DFT results

At the r2SCAN+SOC level, a (11-20) slab of Au2 Ga2 Sc1 Y1 (P-3m1) (6.6 Å film) shows an electronic DOS in a window of about ±0.2 eV centered on the Fermi energy of 0.697 states/eV per atom.
According to HSE06 hybrid DFT, germanium substituting for silicon (Ge$_{\mathrm{Si}}$) in tetragonal triuranium silicide (12.5% Ge) has an electronic DOS in a window of about ±0.4 eV centered on the Fermi energy of 1.118 states/eV per atom.
According to HSE06 hybrid DFT, a (11-20) slab of B1 Ga1 N1 P1 (P3m1) (7.9 Å film) has an IP of 5.67 eV.
According to r2SCAN+D3(BJ), a (100) slab of Ge1 O1 Zr3 (Cmcm) (5.3 Å film) has a work function Φ of 3.29 eV.
According to DFT (PBEsol), cerium substituting for tantalum (Ce$_{\mathrm{Ta}}$) in B-tantalum(V) oxide (C2/c) (1 in 12) (remark: doubtful) has a total spin magnetic moment of the cell of 0.606 Bohr magnetons and a largest local spin magnetic moment μ$_{spin}$ of 0.066 Bohr magnetons.
According to EV93, Ge2 Hf1 Ni2 (I4/mmm) has an electronic DOS in a window of about ±0.4 eV centered on the Fermi energy of 0.599 states/eV per atom.
According to r2SCAN meta-GGA, a (010) slab of Co3 Fe1 Pd3 (Imm2) (5.3 Å film) has an electronic DOS in a window of about ±0.2 eV centered on the Fermi energy of 0.665 states/eV per atom, a spin polarization near the Fermi level of -51.99 % and a largest local spin magnetic moment μ$_{spin}$ of 3.256 Bohr magnetons.
At the HSE06 hybrid DFT level, Ag1 K1 Se1 (P4/nmm) shows a unit-cell parameter a of 4.544 angstrom, a c-axis lattice parameter of 7.694 angstrom, a volumetric mass density of 4.724 g/cm³, an average nearest-neighbor distance of 2.990 angstrom and a shortest nearest-neighbor distance of 2.809 angstrom. When Ag1 K1 Se1 (P4/nmm) is measured, a = 4.52, c = 7.59 Å (PbFCl type, X-ray diffraction) and the density is 4.84 g/cm³ (PbFCl type, X-ray density, X-ray diffraction).